* InGaZnO4 (space group P2/m), Zn on In's site, Ga and Zn ordered in rows, charge 0, spin 1/2, on the In site with 6 O at a mean 2.19 Å, about C2h symmetry, nucleus: Ga with 5 O at 1.87 to 2.17 Å, 3.89 Å from the atom with the most spin, mean of 2 alike: r2SCAN on HSE06 geometries (remark: the isotropic part lacks core polarization; in a test radical the isotropic part was over 25% off the all-electron value) isotropic hf interaction constant a of ⁶⁹Ga -6.99 MHz, anisotropic part (A∥ − a_iso)/2 of the ⁶⁹Ga hyperfine interaction -0.08 MHz
* methylated a-SiO2 representing SiOCH, with surface densities of 2.8 nm⁻² for Si-CH3 and 1.4 nm⁻² for OH, reaction O-H* + Si(nPr)(OMe)3 → O-Si(nPr)(OMe)2* + MeOH (Si(nPr)(OMe)3 = trimethoxy(propyl)silane), lateral cell area: 1.45 nm²: ωB97M-V//r2SCAN+rVV10 with a CCSD(T) cluster correction (remark: r2SCAN+rVV10 missed its lab check on barriers; one patch of a glass that a learned potential made; the saddle covers only part of the step; the slab may have a lower form) ΔE‡ relative to the separated reactants 0.19 eV